First-principles data

NbRu₂ in No. 194; r2SCAN meta-GGA; enthalpy of formation -0.12 eV/atom
LaCoNb₂O₇Cl in No. 123; DFT (PBEsol); enthalpy of formation -2.51 eV/atom
Ba₂SnWS₆ in No. 31; DFT (PBEsol); enthalpy of formation -1.13 eV/atom
Rh₂Co₃ in No. 139; DFT-LDA (remark: doubtful: it includes the strain energy of another functional's geometry); enthalpy of formation 0.08 eV/atom